DFT results

- manganese-doped InAs (F-43m) with a dopant concentration of 5.6×10²⁰ atoms/cm³ (3.12% of the indium replaced), periodic array of neutral dopants, at the undoped r2SCAN+rVV10 lattice, no spin-orbit coupling: TASK on r2SCAN geometries (remark: not checked against measurements) rms hole–impurity matrix element times supercell volume at momentum transfer 0.52 Å⁻¹, 0.24 eV from the band edge 83 eV Å³